Simulation summary

crystal  space group  case  functional  result  measured
(001)-oriented SZn surface  P4₂/mnm, tetragonal  11.4 Å slab  HSE06@PBE  ionization potential 6.87 eV  SZn (phase not stated): ionisation energy 7.5 eV (photothreshold)
ordered Si₀.₅Ge₀.₅  Cm, monoclinic  V_Ge⁰ (site 1 of 5), 30-atom supercell  GGA-PBE  theoretical gap between filled and empty levels 0.000 eV  -